[r2SCAN] AlTi₃Zr₂ (P6̄2c, No. 190), neutral Ti on the Zr site (TiZr), 36-atom cell, from the pure elements: formation energy = 0.12 eV
[PBEsol] InN₃Sc₂ (Pmmm, No. 47), neutral N-site vacancy (VN) (site 4 of 4), 48-atom cell, from the pure elements: formation energy = 3.88 eV
[AM05] cubic CdO₂ (Pa3̄, No. 205), neutral interstitial Li atom (Liᵢ), 24-atom cell, Cd-rich (remark: doubtful: it includes the strain energy of another functional's geometry): formation energy = -0.61 eV
[r2SCAN+SOC] cubic antiperovskite Ba₃NSn, neutral Sn self-interstitial (Snᵢ), 40-atom cell, from the pure elements (remark: doubtful: it includes the strain energy of another functional's geometry): formation energy = -0.51 eV
[PBEsol] KNaAu2Se2 (Amm2), neutral Na interstitial, 24-atom cell, from the pure elements: formation energy = 0.58 eV
[PET-OMat-S (machine-learned potential)] ordered In₀.₅Al₀.₅As₀.₅Sb₀.₅ (P3m1, No. 156), neutral In on the As site (InAs), 36-atom cell, from the pure elements: formation energy = 2.09 eV
[HSE06] TaIr7 (Fm-3m), neutral C interstitial, 32-atom cell, Ta-rich (remark: doubtful: it includes the strain energy of another functional's geometry): formation energy = 1.88 eV
[HSE06] Nb3SnS6 (P6322), neutral S-on-Sn antisite, 40-atom cell, from the pure elements (remark: doubtful: it includes the strain energy of another functional's geometry): formation energy = 2.63 eV